Computed values

interstitial H near the interface of SiO2 on 4H-SiC(11-20) (1.8 Å into the amorphous SiO2 from interface 1, bonded to 1 O at charge +1, bonded to 1 O at charge -1) was studied in hybrid DFT (HSE06) (remark: one site in one model; its rebonding leaves an atom further out short of a bond; the defect moves or rebonds away from this site; the H stays a proton, with its electrons on the stack's own atoms; its depth differs with its charge; this method missed its lab check), where its defect effective U parameter centered on charge state 0 equals -0.76 eV. C interstitial near the amorphous HfO2/amorphous InGaZn4O7 interface (1.1 Å into the amorphous InGaZn4O7 from interface 2, bonded to 3 O at charge +4, bonded to 1 In + 2 O at charge 0) was studied in DFT (r2SCAN) (remark: one site in one model; not converged with the cell's size; an unsure charge correction; its depth differs with its charge; the same calculation in HSE06 missed its lab check), where its defect effective U parameter centered on charge state +3 equals -2.12 eV. interstitial hydrogen close to the interface of o-Hf0.5Zr0.5O2(100) with amorphous SiO2 (6.2 Å deep on the o-Hf0.5Zr0.5O2 side of interface 2, +1 charge state bonded to 1 O, -1 charge state bonded to 1×Hf + 1×Zr) was studied in TASK (remark: one site in one model; the H stays a proton, with its electrons on the stack's own atoms; its depth differs with its charge; the same calculation in HSE06 missed its lab check), where its defect effective U parameter centered on charge state 0 equals -2.91 eV. Within hybrid DFT (HSE06), nitrogen vacancy near the Al2SiO5/GaN(0001) interface (depth 6.1 Å in GaN, interface 2 = N-polar (000-1) GaN meeting Al2SiO5, 4 Ga nearest neighbours) (remark: one site in one model; not converged with the cell's size; an unsure charge correction; this method missed its lab check) is found to have a defect effective U parameter centered on charge state +2 of -0.29 eV. Within TASK, H interstitial near the amorphous La2O3/amorphous HfO2 interface (d = 6.3 Å from interface 2 into a-La2O3, bonding: 1 O (q = +1), 4 La (q = -1)) (remark: one site in one model; the H stays a proton, with its electrons on the stack's own atoms; its depth differs with its charge; the same calculation in HSE06 missed its lab check) is found to have a defect effective U parameter centered on charge state 0 of -2.96 eV. Within DFT (r2SCAN), near-interfacial V_O in an amorphous La2O3/SiO2 bilayer, both layers amorphous (3.3 Å from interface 2 in a-SiO2, coordinated by 2 Si) (remark: one site in one model; a nearby site is lower; a lower state of another sort isn't counted; the same calculation in HSE06 missed its lab check) is found to have a defect effective U parameter centered on charge state +1 of -0.81 eV. Within HISS, substitutional N on an O site near the amorphous HfO2/amorphous InGa3Zn2O8 interface (site in the amorphous InGa3Zn2O8 film, 2.3 Å off interface 1, bonds to 2 gallium and 1 indium) (remark: one site in one model; includes a wider rearrangement of the stack; not converged with the cell's size; its depth differs with its charge; the same calculation in HSE06 missed its lab check) is found to have a defect effective U parameter centered on charge state +4 of 1.60 eV and a defect effective U parameter centered on charge state +3 of -0.04 eV. Within r2SCAN+rVV10, V_O near the a-HfO2/1L-WSe2 interface (5.2 Å from interface 1 in a-HfO2, coordinated by 4 Hf) (remark: one site in one model; a nearby site is lower; a lower state of another sort isn't counted; a lower structure may be missing; the same calculation in HSE06 missed its lab check) is found to have a defect effective U parameter centered on charge state +1 of 0.03 eV.